First-principles data

Calculations on ordered AlSb0.5As0.5 (P-4m2) with r2SCAN+rVV10 yield a bulk over shear modulus of 1.76, a longitudinal sound speed of 5.36 km/s, a transverse sound speed of 3.05 km/s, a mean sound speed of 3.39 km/s, a Debye temperature of 342 K and a minimum lattice thermal conductivity of 0.73 W/(m K).
With r2SCAN+rVV10, we obtain for C6H6ClO2PSn (P-1) a bulk over shear modulus of 2.24, a longitudinal sound speed of 3.18 km/s, a transverse sound speed of 1.68 km/s, a mean sound speed of 1.88 km/s, a Debye temperature of 244 K and a minimum lattice thermal conductivity of 0.69 W/(m K).
Calculations on SbAs (R3m) with r2SCAN+rVV10 yield a bulk over shear modulus of 1.49, a longitudinal sound speed of 3.65 km/s, a transverse sound speed of 2.17 km/s, a mean sound speed of 2.40 km/s, a Debye temperature of 242 K and a minimum lattice thermal conductivity of 0.51 W/(m K).
Calculations on Ti5Al11 (P4mm) with r²SCAN (remark: metallic, and in good metals electrons carry most of the heat) yield a bulk over shear modulus of 1.29, a longitudinal sound speed of 8.18 km/s, a transverse sound speed of 5.05 km/s, a mean sound speed of 5.57 km/s, a Debye temperature of 663 K and a minimum lattice thermal conductivity of 1.6 W/(m K).
With r²SCAN, we obtain for Sr3Ag2Fe2O5Se2 (I4/mmm) a bulk over shear modulus of 2.04, a longitudinal sound speed of 5.01 km/s, a transverse sound speed of 2.72 km/s, a mean sound speed of 3.04 km/s, a Debye temperature of 358 K and a minimum lattice thermal conductivity of 0.91 W/(m K).
With r²SCAN, we obtain for BaNb(PO4)2 (C2/m) a bulk over shear modulus of 1.89, a longitudinal sound speed of 5.24 km/s, a transverse sound speed of 2.92 km/s, a mean sound speed of 3.25 km/s, a Debye temperature of 396 K and a minimum lattice thermal conductivity of 1.0 W/(m K).
Calculations on CaV2TeO8 (C2/m) with r²SCAN yield a bulk over shear modulus of 1.86, a longitudinal sound speed of 5.25 km/s, a transverse sound speed of 2.94 km/s, a mean sound speed of 3.27 km/s, a Debye temperature of 397 K and a minimum lattice thermal conductivity of 1.0 W/(m K).
With r2SCAN+rVV10, we obtain for Ca2Au2Sb (Immm) (remark: metallic, and in good metals electrons carry most of the heat) a bulk over shear modulus of 4.91, a longitudinal sound speed of 3.14 km/s, a transverse sound speed of 1.26 km/s, a mean sound speed of 1.42 km/s, a Debye temperature of 146 K and a minimum lattice thermal conductivity of 0.37 W/(m K).
With r2SCAN+rVV10, we obtain for BaCuInSe3 (Cmcm) a bulk over shear modulus of 2.26, a longitudinal sound speed of 3.65 km/s, a transverse sound speed of 1.93 km/s, a mean sound speed of 2.15 km/s, a Debye temperature of 221 K and a minimum lattice thermal conductivity of 0.49 W/(m K).
Calculations on CuMnIrO6 (C2/c) with r2SCAN+U yield a bulk over shear modulus of 2.10, a longitudinal sound speed of 5.66 km/s, a transverse sound speed of 3.06 km/s, a mean sound speed of 3.41 km/s, a Debye temperature of 469 K and a minimum lattice thermal conductivity of 1.4 W/(m K).
With r2SCAN+rVV10, we obtain for Ba(AsF6)2 (P1) a bulk over shear modulus of 2.59, a longitudinal sound speed of 2.70 km/s, a transverse sound speed of 1.36 km/s, a mean sound speed of 1.53 km/s, a Debye temperature of 188 K and a minimum lattice thermal conductivity of 0.52 W/(m K).
With r²SCAN, we obtain for La7Hf (Fm-3m) (remark: metallic, and in good metals electrons carry most of the heat) a bulk over shear modulus of 2.06, a longitudinal sound speed of 2.55 km/s, a transverse sound speed of 1.38 km/s, a mean sound speed of 1.54 km/s, a Debye temperature of 142 K and a minimum lattice thermal conductivity of 0.28 W/(m K).